Computed values

We ran DFT (PBEsol) on Ag2Al2Se3Te in C2 (-2% biaxial strain in the (001) plane) (remark: doubtful) and found that its mean electronic relative permittivity is 7.885 and its long-wavelength refractive index (mean over directions) is 2.808.